DD-PBE0 on HSE06 geometries run on rutile TiO2 [P42/mnm], Al on Ti's site next to interstitial H, charge -1, spin 1/2, about C1 symmetry, nucleus: Al with 6 O at 1.87 to 1.97 Å, part of the defect, 3.49 Å from the atom with the most spin (remark: the isotropic part lacks core polarization) finished: isotropic ²⁷Al hyperfine coupling a = 0.11 MHz, axial ²⁷Al hyperfine coupling b (A∥ = a + 2b) = 0.29 MHz